First-principles data

compound & case & functional & remark & result \\
\hline
InGaZnO$_4$ (amorphous, low density, 4.75 g/cm³) & In atom (bonded to 4 O and 1 H; to 5 O without the defect; 2.07 Å from the defect) at an O vacancy holding two H (charge 0; as two H on metals; the missing O was bonded to 2 In, 1 Ga and 1 Zn; nearest metals Zn at 2.0 Å, Ga at 2.4 Å, In at 2.5 Å, In at 2.5 Å and Ga at 3.3 Å) & HSE06 on r2SCAN geometries & such values missed their lab check, which had only other elements; a learned potential made the glass & quadrupole coupling constant C_Q of ¹¹⁵In 335 MHz \\
amorphous InGaO_x (In/Ga = 3/1) & In atom (bonded to 6 O; 3.86 Å from the defect) at interstitial H (charge +1; as a hydroxyl; nearest metals In at 2.6 Å, In at 2.6 Å, Ga at 2.8 Å, In at 2.8 Å and In at 3.2 Å) & DFT (r2SCAN) & such values missed their lab check, which had only other elements; a learned potential made the glass; includes a lasting rearrangement of the glass; the sign means little, as η is near 1 & quadrupole coupling constant C_Q of ¹¹⁵In -114 MHz; electric-field-gradient (EFG) asymmetry η 0.92 \\
amorphous In-Ga-Zn oxide (In:Ga:Zn = 3:1:2) & In atom (bonded to 5 O; to 6 O without the defect; 2.54 Å from the defect) at an O vacancy holding one H (charge +1; as H on metal; the missing O was bonded to 4 In; nearest metals In at 2.1 Å, In at 2.3 Å, In at 2.3 Å, In at 2.5 Å and Ga at 3.5 Å) & LAK on r2SCAN geometries & such values missed their lab check, which had only other elements; a learned potential made the glass & quadrupole coupling constant C_Q of ¹¹⁵In 233 MHz \\
amorphous In-Zn oxide (In:Zn = 1:1) & In atom (bonded to 5 O at 2.05 to 2.17 Å), defect-free, quenched sample 2 & HSE06 on r2SCAN geometries & such values missed their lab check, which had only other elements; a learned potential made the glass & quadrupole coupling constant C_Q of ¹¹⁵In 184 MHz \\
amorphous multicomponent oxide with In, Ga and Zn cations in a mole ratio of 5:1:3 & In atom (bonded to 6 O; to 5 O without the defect; 2.73 Å from the defect) at interstitial H (charge +1; as a hydroxyl; nearest metals Zn at 2.4 Å, In at 2.7 Å, Ga at 2.8 Å, In at 2.8 Å and Zn at 3.0 Å) & HSE06 on r2SCAN geometries & such values missed their lab check, which had only other elements; a learned potential made the glass & quadrupole coupling constant C_Q of ¹¹⁵In -220 MHz \\
amorphous multicomponent oxide with In, Ga and Zn cations in a mole ratio of 4:1:1 & In atom (bonded to 6 O at 2.08 to 2.27 Å), non-defective cell, melt-quench realization 3 & HSE06 on r2SCAN geometries & such values missed their lab check, which had only other elements; a learned potential made the glass & quadrupole coupling constant C_Q of ¹¹⁵In 95 MHz \\
amorphous In-Ga oxide (In:Ga = 1:1) & In atom (bonded to 5 O; 3.50 Å from the defect) at interstitial H (charge +1; as a hydroxyl; nearest metals In at 2.7 Å, Ga at 2.7 Å, In at 2.7 Å, Ga at 2.8 Å and In at 2.9 Å) & LAK on r2SCAN geometries & such values missed their lab check, which had only other elements; a learned potential made the glass; includes a lasting rearrangement of the glass & quadrupole coupling constant C_Q of ¹¹⁵In 279 MHz \\
amorphous In2O3 & In atom (bonded to 6 O at 2.13 to 2.29 Å) (the lower in coupling of 2 such), defect-free, quenched sample 4 & HSE06 on r2SCAN geometries & such values missed their lab check, which had only other elements; a learned potential made the glass & quadrupole coupling constant C_Q of ¹¹⁵In 136 MHz \\
amorphous multicomponent oxide with In, Ga and Zn cations in a mole ratio of 10:1:1 & In atom (bonded to 5 O; 2.53 Å from the defect) at interstitial H (charge -1; as a hydroxyl; nearest metals In at 2.4 Å, In at 2.5 Å, In at 2.5 Å, In at 2.6 Å and In at 3.1 Å) & DFT (r2SCAN) & such values missed their lab check, which had only other elements; a learned potential made the glass; it may ionize in a larger cell; metals trap two of the electrons, and in HSE06 such forms are almost never as stable as charge +1; includes a lasting rearrangement of the glass & quadrupole coupling constant C_Q of ¹¹⁵In 328 MHz; electric-field-gradient (EFG) asymmetry η 0.55 \\
amorphous multicomponent oxide with In, Ga and Zn cations in a mole ratio of 1:1:2 & In atom (bonded to 5 O at 2.05 to 2.32 Å), non-defective cell, melt-quench realization 6 & DFT (r2SCAN) & such values missed their lab check, which had only other elements; a learned potential made the glass & quadrupole coupling constant C_Q of ¹¹⁵In 316 MHz; electric-field-gradient (EFG) asymmetry η 0.30 \\
amorphous multicomponent oxide with In, Ga and Zn cations in a mole ratio of 2:3:1 & In atom (bonded to 5 O; to 6 O without the defect; 2.53 Å from the defect) at an O vacancy (charge 0; the missing O was bonded to 2 In, 1 Ga and 1 Zn; nearest metals Ga at 1.6 Å, In at 1.7 Å, Zn at 2.1 Å, In at 2.5 Å and In at 3.5 Å) & DFT (r2SCAN) & such values missed their lab check, which had only other elements; a learned potential made the glass & quadrupole coupling constant C_Q of ¹¹⁵In -320 MHz; electric-field-gradient (EFG) asymmetry η 0.57 \\
amorphous In-Ga-Zn oxide (In:Ga:Zn = 5:1:6) & In atom (bonded to 6 O; 3.91 Å from the defect) at an O vacancy holding one H (charge +1; as H on metal; the missing O was bonded to 1 In and 3 Zn; nearest metals Zn at 1.8 Å, In at 2.1 Å, Zn at 2.4 Å, Zn at 2.4 Å and In at 3.6 Å) & LAK on r2SCAN geometries & such values missed their lab check, which had only other elements; a learned potential made the glass & quadrupole coupling constant C_Q of ¹¹⁵In 167 MHz \\